Calculated properties

compound  system  method  shortest Ni-W distance from the solute [Å]  Bader charge of the Ni solute [e]  Voronoi volume of the Ni solute [Å³]
Ni at the Σ7 (321)/[-111] symmetric tilt GB in bcc W  solute at its minimum-energy site, area per solute 0.94 nm²  r2SCAN  2.49  -0.54  15.1